Computed values

formula  system  theory  remark  BE(Ru 3d5/2) relative to the Fermi edge with single-line experimental calibration [eV]  Ru 3d5/2 chemical shift referenced to the substrate's own Ru 3d5/2 line [eV]
Ru(0001), with a quarter layer of O in hcp hollows (2×2)  surface Ru atom (bonded to H, O and 9 Ru, and to O of the adsorbate; 1.1 Å below the adsorbate-free surface's top heavy atom) beside the adsorbed product of the step MeOH → OMe* + H* (MeOH dissociates at a bond to H), coverage 0.99 per nm²  PBEsol ΔSCF on r2SCAN+rVV10 geometries  the product may have lower forms  280.25  0.25